Ru-Al compound Ru2Al3 [I4/mmm], Sn on the Ru site by r2SCAN => q_Bader(Sn) -0.91 e, local magnetic moment on Sn 0 Bohr magnetons, defect relaxation volume 10.9 Å³, shortest Sn-Al interatomic distance 2.75 Å, shortest Sn-Ru interatomic distance 2.80 Å
ZnO(0001) (wurtzite, hydroxylated, 5.6 bridging OH/nm²), Sn atom (in ClHOSn; bonded to O and Cl, and to 2 O of the surface) of the adsorbed product of the step O-SnCl3* + H2O → O-SnCl2(OH)* + HCl (earlier: SnCl4 binds at O-H and loses Cl as HCl), coverage = 0.92/nm2 by r2SCAN on r2SCAN+rVV10 geometries (remark: the slab has an unscreened polarization field; the product may have lower forms; less sure, as electrons probably drifted into a level that the hole pulls down) => Bader charge of Sn with the core hole (hole charge included) 2.49 e, Bader electrons gained by the adsorbate upon core-hole creation (overestimates the charge transfer) 0.43